DFT results

- amorphous Ta₂O₅ surface bearing 4.7 OH groups per nm², bis(ethylcyclopentadienyl)ruthenium adsorbed on a full inhibitor layer of aniline (bound by aniline + OH* → C6H6N* + H2O; 3.9 per nm²), A = 1.27 nm², P = 10 Pa: transition-state theory on HSE06-D3(BJ)//r²SCAN+rVV10 (remark: not checked against measurements; one patch of a glass that a learned potential made; the slab has a lower form; with estimated vibrations) log10 of the equilibrium fractional coverage of the molecular (non-dissociated) precursor state at 250 °C, ignoring its reactions -7.5
- Si(100)-(2×1), with one H on each dimer atom, band of the bend of SiH bonded to three Si (4 modes per cell) at the reacting site before the step Si-H* + HfI4 → Si-HfI3* + HI, 1.2 nm² cell: r²SCAN+rVV10 (remark: not checked against measurements; this method's intensities are noisy on Si and Ge, and weak ones by twofold or more) infrared intensity per cell for polarization perpendicular to the surface 1.1 km/mol
- amorphous InGaZnO4 of low density (5.53 g/cm³), O atom (bonded to 4 In; 3.21 Å from the defect) at an O vacancy holding two H (charge 0; as two H on metals; the missing O was bonded to 2 In, 1 Ga and 1 Zn; nearest metals Ga at 1.7 Å, Zn at 2.1 Å, In at 2.5 Å, In at 2.8 Å and Ga at 2.9 Å): LAK on r²SCAN geometries (remark: such values missed their lab check; a learned potential made the glass) ¹⁷O quadrupolar coupling constant C_Q 2.61 MHz
- bond-breaking step that turns adsorbed SiF₂ into adsorbed SiF plus fluorine adatom on Co/Si-terminated CoSi(100): optB88-vdW//rev-vdW-DF2 (remark: the same calculation in rev-vdW-DF2 missed its lab check) E_a from the adsorbed reactant 0.81 eV, transition-state energy referenced to the vapor-phase reactant -1.30 eV